Calculated properties

[DFT-r2SCAN] Sc2Ni2Sn (space group Cmmm): ⟨q_Bader⟩(Sc) = 1.53 e, ⟨q_Bader⟩(Ni) = -1.07 e, ⟨q_Bader⟩(Sn) = -0.92 e
[DFT-r2SCAN] Sc3TlB (space group Pm-3m): ⟨q_Bader⟩(Sc) = 1.53 e, ⟨q_Bader⟩(Tl) = -2.11 e, ⟨q_Bader⟩(B) = -2.48 e
[r2SCAN+rVV10] Y5SnSe5 (space group C2/m): ⟨q_Bader⟩(Y) = 1.81 e, ⟨q_Bader⟩(Sn) = -1.97 e, ⟨q_Bader⟩(Se) = -1.42 e
[DFT-r2SCAN] ScRuIn (space group Cmcm): ⟨q_Bader⟩(Sc) = 1.45 e, ⟨q_Bader⟩(Ru) = -1.24 e, ⟨q_Bader⟩(In) = -0.20 e
[r2SCAN+U] RaMoF5 (space group P212121): ⟨q_Bader⟩(Ra) = 1.80 e, ⟨q_Bader⟩(Mo) = 2.14 e, ⟨q_Bader⟩(F) = -0.79 e
[r2SCAN+rVV10] Cu3TaTe3S (space group R3m): ⟨q_Bader⟩(Cu) = 0.22 e, ⟨q_Bader⟩(Ta) = 1.50 e, ⟨q_Bader⟩(Te) = -0.44 e, ⟨q_Bader⟩(S) = -0.85 e
[r2SCAN+U] Ag3Ni2F7 (space group I4/mmm): ⟨q_Bader⟩(Ag) = 0.81 e, ⟨q_Bader⟩(Ni) = 1.49 e, ⟨q_Bader⟩(F) = -0.77 e
[DFT-r2SCAN] Zr4NiRu3 (space group Pmmm): ⟨q_Bader⟩(Zr) = 1.50 e, ⟨q_Bader⟩(Ni) = -1.15 e, ⟨q_Bader⟩(Ru) = -1.62 e
[DFT-r2SCAN] TaV6Mo2 (space group C2/m): ⟨q_Bader⟩(Ta) = 0.02 e, ⟨q_Bader⟩(V) = 0.30 e, ⟨q_Bader⟩(Mo) = -0.92 e
[DFT-r2SCAN] NaAcPdO3 (space group Immm): ⟨q_Bader⟩(Na) = 0.86 e, ⟨q_Bader⟩(Pd) = 0.73 e, ⟨q_Bader⟩(Ac) = 2.24 e, ⟨q_Bader⟩(O) = -1.28 e
[DFT-r2SCAN] Hf2TaGe6 (space group C222): ⟨q_Bader⟩(Hf) = 1.43 e, ⟨q_Bader⟩(Ta) = 0.98 e, ⟨q_Bader⟩(Ge) = -0.64 e
[DFT-r2SCAN] Ca7Rh20B14 (space group Fmmm): ⟨q_Bader⟩(Ca) = 1.39 e, ⟨q_Bader⟩(Rh) = -0.44 e, ⟨q_Bader⟩(B) = -0.07 e
[DFT-r2SCAN] Y12Co5In (space group Immm): ⟨q_Bader⟩(Co) = -2.05 e, ⟨q_Bader⟩(In) = -2.47 e
[DFT-r2SCAN] Ti2Ir5ZnB2 (space group P4/mbm): ⟨q_Bader⟩(Ti) = 1.60 e, ⟨q_Bader⟩(Ir) = -0.80 e, ⟨q_Bader⟩(Zn) = 0.50 e, ⟨q_Bader⟩(B) = 0.15 e
[DFT-r2SCAN] ordered Cd0.5Zn0.5O (space group P-4m2): ⟨q_Bader⟩(Cd) = 1.19 e, ⟨q_Bader⟩(Zn) = 1.28 e, ⟨q_Bader⟩(O) = -1.23 e
[DFT-r2SCAN] Au2InSn2 (space group P21/m): ⟨q_Bader⟩(Au) = -0.87 e, ⟨q_Bader⟩(In) = 0.71 e, ⟨q_Bader⟩(Sn) = 0.51 e
[DFT-r2SCAN] GdHfF7 (space group P21): ⟨q_Bader⟩(Gd) = 2.41 e, ⟨q_Bader⟩(Hf) = 2.94 e, ⟨q_Bader⟩(F) = -0.76 e
[r2SCAN+U+rVV10] CrTiCl6 (space group C2/c): ⟨q_Bader⟩(Cr) = 1.65 e, ⟨q_Bader⟩(Ti) = 1.92 e, ⟨q_Bader⟩(Cl) = -0.60 e
[DFT-r2SCAN] melilite-type Ba2CdGe2O7: ⟨q_Bader⟩(Ba) = 1.66 e, ⟨q_Bader⟩(Cd) = 1.28 e, ⟨q_Bader⟩(Ge) = 2.39 e, ⟨q_Bader⟩(O) = -1.34 e
[r2SCAN+rVV10] TlCaAsCl6 (space group P312): ⟨q_Bader⟩(Tl) = 0.79 e, ⟨q_Bader⟩(Ca) = 1.59 e, ⟨q_Bader⟩(As) = 1.37 e, ⟨q_Bader⟩(Cl) = -0.63 e
[DFT-r2SCAN] Y2Ir2Al (space group C2/c): ⟨q_Bader⟩(Y) = 1.69 e, ⟨q_Bader⟩(Ir) = -2.43 e, ⟨q_Bader⟩(Al) = 1.48 e
[DFT-r2SCAN] Ag5BiS6 (space group C2/m): ⟨q_Bader⟩(Ag) = 0.54 e, ⟨q_Bader⟩(Bi) = 1.36 e, ⟨q_Bader⟩(S) = -0.68 e
[r2SCAN+rVV10] YICl (space group C2/m): ⟨q_Bader⟩(Y) = 1.56 e, ⟨q_Bader⟩(I) = -0.75 e, ⟨q_Bader⟩(Cl) = -0.81 e
[DFT-r2SCAN] Y3CoGa (space group C2/m): ⟨q_Bader⟩(Y) = 1.31 e, ⟨q_Bader⟩(Co) = -2.03 e, ⟨q_Bader⟩(Ga) = -1.89 e